Calculated properties

TaNb2VC2 (No. 8) (+1.2% axial strain in the [100] direction) was studied in DFT (PBE), where its volume equals 13.4 Å3/atom. HfZrO4 (No. 115) (ε_biax = +2.4% in the (100) plane, all other strains zero) was studied in PET-MAD-S 1.6 (machine-learned potential), where its E(ε) − E(0) equals 15.35 meV/atom and its average in-plane normal stress (+ tensile, − compressive) equals 8.380 GPa. Within PET-OMat-S (machine-learned potential), YAlN2 (No. 166) is found to have a lowest optical phonon frequency at Γ (imaginary shown as negative) of 155.6 cm-1. Within PET-OMAD-S (machine-learned potential), Ca2ZnO2Cl2 (No. 139) (at 15 GPa) (remark: without LO-TO splitting) is found to have a highest-frequency Γ mode without LO–TO splitting of 733 cm-1.